Simulation summary

Formula & System & Theory & Remark & ¹⁷O quadrupolar coupling constant C_Q [MHz] & Asymmetry η$_Q$ of the quadrupole coupling tensor \\
\hline
low-density non-crystalline InGaZnO$_4$ (mass density 4.75 g/cm³) & O atom (bonded to 1 In, 1 Ga and 1 Zn at 1.81 to 2.14 Å), defect-free, quenched sample 8 & r2SCAN meta-GGA & such values missed their lab check; a learned potential made the glass & 5.22 & 0.40 \\